Computed values

compound  space group  case  functional  remark  ionization potential [eV]  measured
CsGaS₂-mC16(001) surface  -  8.3 Å film  PBE  -  5.24  -
InSbTe3  R3m  sheet, 2 layers  vdW-DF2  doubtful  5.29  -
Al₂BN₃(100) surface  Cmc2₁  8.9 Å film  LDA  -  5.23  -
B3 aluminum phosphide(110) surface  -  7.8 Å film  PBE  -  5.78  -
KHS  P21/m  (100) surface, 8.4 Å film  PBEsol  -  4.43  -
Sb₂SSeTe  R3m  2D slab, 2 layers  LAK  doubtful  5.00  -
GaB₂N₃(100) surface  Imm2  8.2 Å film  r2SCAN  -  6.00  -
delafossite AgInO2  R-3m  (11-20) surface, 4.9 Å film  LAK  -  5.24  -
In2AlAs2Sb  Imm2  (010) surface, 4.3 Å film  PBE  -  4.60  -
brucite (MgH₂O₂)  -  2D slab, 1 layer  PBE+D3(BJ)  -  4.53  -
monoclinic GeP  C2/m  sheet, 2 layers  r2SCAN  -  5.35  -
InGa₂As₃(010) surface  Imm2  6.2 Å film  SCAN  -  5.17  -
AlVC2  R3m  (11-20) surface, 4.9 Å film  PBE  -  4.05  -
ordered In₀.₇₅Ga₀.₂₅Se  Cm  2D slab, 1 layer  PBE+D3(BJ)  doubtful  5.91  -
fluorite cadmium fluoride(110) surface  -  21.0 Å film  LDA  -  7.77  CdF2 (Fm-3m): ionisation energy = 11.7 eV (photoemission threshold, UPS)
boron nitride  P6̄m2  2D slab, 2 layers  r2SCAN  doubtful  6.08  -
Na3Cl2Br  P-6m2  (11-20) surface, 8.0 Å film  PBE  -  6.60  -
CaBiS2F  -  sheet  PBE+D3(BJ)  -  4.97  -
ordered HfS₁.₅Se₀.₅  Cm  2D slab, 2 layers  r2SCAN+D3(BJ)+SOC  -  6.26  -
Ag₂LiCl₂Br(112̄0) surface  P3m1  7.7 Å film  PBE+D3  -  6.19  -
Bi3SbTe6  Cm  sheet, 3 layers  HSE06@PBE  doubtful  4.95  -
LuSc2N3  Immm  (010) surface, 4.6 Å film  PBE  -  3.13  -
TaNbO₅(010) surface  P2₁/m  7.7 Å film  PBEsol  -  6.48  -
NaGeNO(100) surface  Pca2₁  8.4 Å film  PBEsol  -  5.53  -
HgZnF4  -  (100) film, about 10 Å thick ({110} on the underlying tetragonal axes)  LDA  -  7.94  -
zirconia(100) surface  Pca2₁  10.6 Å film  PBE  -  7.08  -
lithium orthoantimonate(100) surface  I4/mmm  6.2 Å film  PBEsol  -  5.71  -
Ta2O5  Cmmm  (010) surface, 19.7 Å film  PBE  -  5.60  -
HfSSe  P3m1  2D slab, 5 layers  LDA  doubtful  6.03  -
Sb3GaSe4Te2  -  sheet  HSE06  doubtful  5.47  -
ordered Mg₀.₅Zn₀.₅O(010) surface  Pmc2₁  22.4 Å film  r2SCAN+rVV10  -  5.17  -
PbSnSSe  R3m  (11-20) surface, 8.5 Å film  PBE  -  4.52  -